First-principles data

- Al2O3-on-Al0.25Ga0.75N heterostructure with (0001) substrate orientation, Ga atom (bonded to 3 N at 1.97 to 2.02 Å; 1.9 Å from the defect's centre; 3.4 Å into the Al0.25Ga0.75N from the interface at the Ga face (0001) of Al0.25Ga0.75N) at an N vacancy (charge 0; spin moment 1 μB; 4.0 Å into the Al0.25Ga0.75N from the interface at the Ga face (0001) of Al0.25Ga0.75N) in a stack: PBEsol ΔSCF on HSE06 geometries (remark: atoms' shifts narrowly missed their lab check; one small model of the interface; the glass has partly ordered) initial-state part of the Ga 2p shift (relative to the mean line inside the Al0.25Ga0.75N without the defect) 0.25 eV, final-state (screening) part of the Ga 2p shift (relative to the mean line inside the Al0.25Ga0.75N without the defect) -0.52 eV